DFT results

## wurtzite ZnO (space group P63mc), Ag on Zn's site next to S on O's site
HSE06 hybrid DFT results
remark: shallow levels aren't counted
lowest stable charge: -1 e

## α-lithium hexafluoroaluminate, vacant fluorine site (Va_{F}), crystallographic site 4a located at 0.03, 0.1, 0.64
DD-RSH-CAM results
transition level above valence band (+1/0): 11.16 eV
transition level below conduction band (+1/0): 4.40 eV
transition level above valence band (0/-1): 11.84 eV
transition level below conduction band (0/-1): 3.72 eV

## tetragonal copper aluminum disulfide (space group P-4m2), aluminum on the copper site (Al_{Cu}), Δμ at the growth limit of lowest defect ΔH_f
r2SCAN with HSE06 band edges results
remark: further charges may be stable
formation energy with Fermi level at valence band top (charge +2): -0.70 eV
formation energy with Fermi level at valence band top (charge +1): 1.27 eV
formation energy with Fermi level at valence band top (charge 0): 2.92 eV

## monoclinic Ca4Ta2O9 (space group P2_1/c), fluorine incorporated on the oxygen sublattice (F_{O}), 4e position (0.2, 0.7, 0.63), grown under conditions most conducive to this defect
r2SCAN with HSE06 band edges results
remark: further charges may be stable
formation energy with Fermi level in mid gap: -0.81 eV

## tetragonal Ag2BeSiSe4 (space group I-4), interstitial hydrogen atom (H_{i})
r2SCAN with HSE06 band edges results
transition level above valence band (+1/-1): 1.28 eV
transition level below conduction band (+1/-1): 1.16 eV

## orthorhombic tungsten dichloride dioxide (space group Pmc2_1), interstitial oxygen (O_{i}), Δμ from equilibrium with the host's decomposition products
r2SCAN+rVV10 with HSE06 band edges results
remark: further charges may be stable
formation energy with Fermi level at valence band top (charge 0): 3.97 eV

## tetragonal RbGdTe4 (100) (space group P4/nbm), outermost layer 2 Te, subsurface RbGd, from the bulk band edges
r2SCAN+rVV10 results
ionization potential: 4.2 eV

## MgZn3O4 (space group Cm), Al on Zn's site, site 2a at 0.75 0 0.41, in the growth that favours it most
r2SCAN with HSE06 band edges results
formation energy with Fermi level in mid gap: -0.98 eV

## alpha-quartz silica (space group P3_221), magnesium-sodium pair (Mg_{Si}–Na_{i})
HSE06 hybrid DFT results
remark: the host may rearrange around Mg_Si–Na_i(+2); shallow levels aren't counted
highest stable charge: 2 e

## tetragonal ordered ZnSn0.5Si0.5P2 (001) (space group I-4), outermost layer half a layer of ZnSn, subsurface 2 P, from the bulk band edges
r2SCAN meta-GGA results
electron affinity: 3.3 eV

## wurtzite aluminum nitride (space group P6_3mc), carbon-titanium pair (C_{N}–Ti_{Al})
r2SCAN meta-GGA results
remark: C_N–Ti_Al(+4) may not be converged
binding energy (positive if they attract) (C_N(+3) + Ti_Al(+1) → C_N–Ti_Al(+4)): -0.86 eV

## orthorhombic praseodymium borate (space group Pnma), vacant boron site (Va_{B})
r2SCAN with HSE06 band edges results
unpaired electrons (charge +2): 1
unpaired electrons (charge +1): 0.00
unpaired electrons (charge -1): 0.00
unpaired electrons (charge -2): 1
unpaired electrons (charge -3): 0.00

## luzonite-type In0.25Ga0.75P (space group P-43m), phosphorus on the gallium site (P_{Ga})
r2SCAN with HSE06 band edges results
unpaired electrons (charge +2): 0.00
unpaired electrons (charge +1): 1
unpaired electrons (charge 0): 0.00
unpaired electrons (charge -1): 1
unpaired electrons (charge -2): 0.00

## monoclinic hafnium oxide, potassium interstitial migration, q = +1
RPA+ on r2SCAN's orbitals results
remark: this method missed its lab check
migration barrier (along [0 1 0]): 2.37 eV

## inverse spinel zinc orthostannate (space group Imma), cobalt incorporated on the tin sublattice (Co_{Sn})
r2SCAN with HSE06 band edges results
emission width at 300 K (hole capture at charge -1): 0.47 eV

## diamond-cubic Ge (space group Fd-3m), Ga on Ge's site
HSE06 hybrid DFT results
net spin moment (charge -1): 0 μB